First-principles data

compound & symmetry & system & functional & isotropic ¹¹B hyperfine coupling constant [MHz] & ¹¹B anisotropic hyperfine constant b (A∥ = a + 2b) [MHz] & e²qQ/h for ¹¹B [MHz] & site spin magnetisation (Voronoi-cell integration) [electrons] \\
\hline
h-BN & P63/mmc & C on B's site, at the measured lattice, charge 0, spin 1/2, about C3v symmetry, nucleus: B with 3 N at 1.44 to 1.45 Å, 3.54 Å from the atom with the most spin, mean of 3 alike & DD-PBE0 on HSE06 geometries & 0.04 & 0.52 & 3.73 & 0.001 \\